Computed values

NaLiBa₂Nb₄O₁₂ (I4/mmm, no. 139) | vdW-DF-C09 (remark: doubtful: it includes the strain energy of another functional's geometry) | enthalpy of mixing ΔH_mix from the P4/mmm end members NaBaNb₂O₆ and LiBaNb₂O₆ -0.356 meV per atom